Calculated properties

CoO₆Pb₂Re (I4/m) was studied in r2SCAN (remark: doubtful), where its total magnetic moment per atom equals 0.2 μ_B/atom.

TiPtS$_2$Se$_2$ (P2/m) (on the lattice of SnPtS2Se2) was studied in LDA, where its N(E$_F$) equals 0.395 states/eV per atom.

Ge$_3$Si$_5$ (P3m1) was studied in GFN1-xTB (tight binding), where its cell volume per atom equals 23 Å³ per atom.

W$_3$MoS$_2$Se$_6$ (P3m1) (-2% uniaxial strain along [1-100]) was studied in LDA, where its theoretical band gap E$_g$ equals 0.6 eV.

Within PBE, InGaNSb (P3m1) is found to have a formation enthalpy of 0.1 eV/atom.

Pb2TiMnO6 (P4/mmm) was studied in PBE, where its electronic density of states near the Fermi level (within about 0.2 eV) equals 0.146 states/eV per atom, its spin polarization P close to the Fermi level equals 93.23 % and its maximum local spin moment equals 2.698 μB.

tetragonal YOCl (P4/nmm) was studied in r2SCAN+rVV10 (remark: doubtful), where its hole effective mass (harmonic mean over directions) equals 1.033 m_e.

Within RPBE, LiLaHfZrO$_6$ (I$\bar{4}$) is found to have a formation enthalpy of -3.1 eV/atom.

Lu$_2$O$_3$ (R3m) was studied in PET-OMat-S+D3(BJ) (machine-learned potential), where its wavenumber of the lowest-lying optical phonon at the Brillouin zone centre (negative if imaginary) equals 76.65 1/cm.

Na2BaMgP2O8 (P-3) (-2.25% biaxial strain in the (0001) plane) was studied in PBE (remark: without LO-TO splitting), where its highest phonon wavenumber at q = 0 (without LO–TO splitting) equals 1079 1/cm.

SrBi$_2$O$_6$ (P$\bar{3}$1m) (-1.5% uniaxial strain along [0001]) was studied in PBEsol (remark: without LO-TO splitting), where its highest phonon wavenumber at q = 0 (without LO–TO splitting) equals 562 1/cm.

Within PBEsol, Ba$_2$ZrPbO$_6$ (P4/mmm) (+1% biaxial strain in the (110) plane) is found to have an electron band mass of 0.28 m_e.

γ′-Fe$_4$C (+3% uniaxial strain along [111]) was studied in SevenNet-l3i5 (machine-learned potential), where its cell volume per atom equals 11 Å³ per atom.

AlSiGeNbO$_8$ (I$\bar{4}$m2) was studied in optB88-vdW, where its electron band mass equals 1.69 m_e.

HfTi7Si8 (Fmmm) was studied in r2SCAN, where its formation enthalpy equals -0.5 eV/atom.

NASICON-type RbSn$_2$P$_3$O$_{12}$ was studied in LDA, where its theoretical band gap E$_g$ equals 3.7 eV.

Within r2SCAN, GeSiO$_4$ (Cmmm) (on the lattice of SnSiO4) is found to have a ⟨d$_{NN}$⟩ of 1.889 Å and a Ge-site bond length averaged over the 6 nearest neighbours of 1.970 Å.

Eu3FeO (Pm-3m) (-3% biaxial strain in the (110) plane) was studied in PBEsol (remark: doubtful), where its electronic density of states near the Fermi level (within about 0.2 eV) equals 2.496 states/eV per atom and its spin polarization P close to the Fermi level equals 15.54 %.

Mg2SnGeO6 (R3) was studied in vdW-DF-C09, where its hole effective mass (harmonic mean over directions) equals 1.886 m_e.

Co$_2$ReGa (Fm$\bar{3}$m) was studied in LDA, where its electronic density of states near the Fermi level (within about 0.2 eV) equals 1.750 states/eV per atom, its mean carrier speed at the Fermi energy equals 1.658 10⁵ m/s, its spin polarization P close to the Fermi level equals -22.55 % and its maximum local spin moment equals 0.798 μB.

Within r2SCAN, WRuIrPt (Pmm2) is found to have an electronic density of states near the Fermi level (within about 0.2 eV) of 0.801 states/eV per atom and a mean carrier speed at the Fermi energy of 3.501 10⁵ m/s.

Within LDA, Pd3Ir (C2/c) (on the lattice of Pd3Ni) is found to have an electronic density of states near the Fermi level (within about 0.2 eV) of 1.329 states/eV per atom.

Within PBE+D3(BJ), CdZnO$_2$ (R3m) (-1% biaxial strain in the (0001) plane) is found to have a cell volume per atom of 14 Å³ per atom.

AlLa₂S₆Sc (P4/mmm) was studied in SevenNet-l3i5+D3(BJ) (machine-learned potential), where its cell volume per atom equals 21 Å³ per atom.